Within r2SCAN+rVV10, TaNi2SbTe2 in P21/m is found to have a ΔE$_{f}$ of -0.26 eV atom⁻¹.